Crystal & Case & Theory & Remark & Core-level Ru 3d5/2 binding energy (from the Fermi level, calibrated to one measured line) [eV] & Core-level Ru 3d5/2 binding-energy shift (relative to the substrate's own line) [eV] \\
\hline
Ru(0001) surface with a monolayer of hydrogen adsorbed at fcc hollow sites & surface Ru atom (bonded to 2 H and 9 Ru, and to O of the adsorbate; level with the adsorbate-free surface's top heavy atom; one of 3 alike) beside intact adsorbed O2, at a coverage of 0.99/nm² & PBEsol ΔSCF on r2SCAN+rVV10 geometries & at best metastable, as a reacted form is lower; a bond of the surface opens & 279.95 & -0.04 \\